DFT results

InTaF3 (Cmcm, #63)
functional: r2SCAN meta-GGA
remark: the magnetic order is undecided
magnetization M: 0.15 μB per atom

Ga3AlN4 (I-42m)
functional: HSE06 hybrid DFT
magnetization M: 0.00 μB per atom

SrV2O4Se2 (P1, #1)
functional: r2SCAN+U
magnetization M: 0.00 μB per atom

LiFe2Pd3Al6 (P-3m1, #164)
functional: r2SCAN meta-GGA
magnetization M: 0.00 μB per atom

ZrC2O5 (P-1, #2)
functional: HSE06+D3
magnetization M: 0.00 μB per atom

Li4NbV2Mo5N12 (P-6)
functional: r2SCAN meta-GGA
magnetization M: 0.06 μB per atom

Cu2Ni2O5 (Pna2_1, #33)
functional: r2SCAN+U
magnetization M: 0.00 μB per atom

Mn4NiSiB2 (I4/mcm, #140)
functional: r2SCAN meta-GGA
magnetization M: 1.37 μB per atom